First-principles data

formula	symmetry	case	method	result	observed
Hf2Ta3NbN6	P-6m2	W substituting for Nb, 1 in 4	DFT-r2SCAN	DOS within ~0.4 eV of E$_{F}$ 0.269 states/eV per atom	-
ZnNi$_{2}$O$_{4}$ spinel	-	-	rSCAN	DOS within ~0.4 eV of E$_{F}$ 0.455 states/eV per atom; spin polarization around the Fermi energy 99.95 %; largest local magnetic moment (spin contribution) 0.950 Bohr magnetons	-
Pt	Fm$\bar{3}$m, cubic	-	DFT-PBE	DOS within ~0.4 eV of E$_{F}$ 1.496 states/eV per atom; Drude plasma energy ħω_p averaged over directions 8.870 eV; ρ$_{0λ}$ averaged over transport directions 3.481 10⁻¹⁶ Ω m²	plasma energy = 6.6 eV (300 K, infrared Drude fit)
Ti$_{2}$Nb$_{2}$Co$_{3}$Ru	Fmmm, orthorhombic	-	DFT-PBE	DOS within ~0.4 eV of E$_{F}$ 0.886 states/eV per atom; spin polarization around the Fermi energy 25.50 %; largest local magnetic moment (spin contribution) 1.239 Bohr magnetons	-